With transition-state theory on r2SCAN+rVV10, we obtain for the reaction [C5H14NSi]* + HfCp2Me2 → Me* + [C5H14NSi]Hf(C5H5)2Me* (HfCp2Me2 = bis(cyclopentadienyl)dimethylhafnium) at a full inhibitor layer of (dimethylamino)trimethylsilane (bound by SiMe3(NMe2) → SiC5H14N* + ½ H2; 2.0 per nm²) on pristine W(110) (lateral cell area 1.48 nm², under 10 Pa of gas) (remark: not checked against measurements; from a constrained structure, not a true saddle; other bonds change too; with estimated vibrations) a log10 of the rate constant of the reverse reaction in s⁻¹ at 250 °C of -0.6.